{"formula": "TiZrHfTe6", "sg": "P3m1, No. 156", "xc": "DFT-r2SCAN", "density of electronic states g(E) within roughly 0.2 eV on either side of the Fermi level [states/eV per atom]": 0.311}
{"formula": "Al5Ag", "sg": "P1, No. 1", "case": "in the MgAl5 lattice", "xc": "DFT (LDA)", "remark": "doubtful", "density of electronic states g(E) within roughly 0.2 eV on either side of the Fermi level [states/eV per atom]": 0.413}
{"formula": "Hf2CoN", "sg": "Cmcm", "case": "-2.4% uniaxial strain along [010]", "xc": "TM", "density of electronic states g(E) within roughly 0.2 eV on either side of the Fermi level [states/eV per atom]": 0.636, "ΔE vs. the undeformed cell [meV atom⁻¹]": 6.854, "σ_uniaxial (tensile > 0) [GPa]": -6.738}
{"formula": "TiZrCu2", "sg": "P4mm", "case": "on the lattice of HfZrCu2", "xc": "DFT-r2SCAN", "density of electronic states g(E) within roughly 0.2 eV on either side of the Fermi level [states/eV per atom]": 0.665, "mean carrier speed at the Fermi energy [10⁵ m/s]": 3.826}